First-principles data

formula, symmetry, system, theory, remark, result
ordered W₀.₅Mo₀.₅STe, Pm, "nanosheet, 2L", PBE+D3(BJ), -, mean distance to the nearest neighbour 2.529 Å; height between the outermost atoms 9.930 Å; mean spacing of the layers 6.466 Å
Bi1 Sb1 Se1 Te2, R3m, -, HSE06@PBE, doubtful: the gap is so narrow that the bands may be crossed or inverted, calculated band gap 0.02 eV
BiSbSTe2, -, sheet, DFT-PBEsol, -, formation energy -0.21 eV/atom
Mg1 O1, -, "neutral O vacancy defect, supercell of 54 atoms, under magnesium-rich conditions", PBEsol+D3(BJ), -, formation energy 1.28 eV
Mn3Sn, P63/mmc, "(0001) surface, 4.2 Å film", DFT-PBE, doubtful: it includes the strain energy of another functional's geometry, surface energy 1.43 J/m2
Fe2P-type Pt₂Ge, -, -, DFT-PBEsol, -, formation energy -0.37 eV/atom
(112̄0) Cs1 Lu1 S2 surface, R3̄m, 8.1-Å-thick slab, DFT-PBE, -, ionization potential 4.18 eV
β-Ge3N4, P63/m, "(0001) surface, 7.7 Å film", DFT-PBEsol, -, electron affinity 5.14 eV
Ir2 Nb1 O8 W1, Cmmm, -, DFT-PBEsol, -, density of states within about 0.4 eV of the Fermi level 0.320 states/eV per atom
Cu1 Ge3 Pd1 Si1, R3m, -, r²SCAN+rVV10, -, formation energy 0.04 eV/atom
Sb2SSeTe, Pm, "sheet, 3 layers", PBE+D3(BJ), -, cleavage energy 0.40 J/m2
(112̄0) Be2 C1 Ca1 S1 surface, P3m1, 6.9-Å-thick slab, PET-OMat-S (machine-learned potential), -, surface energy 0.58 J/m2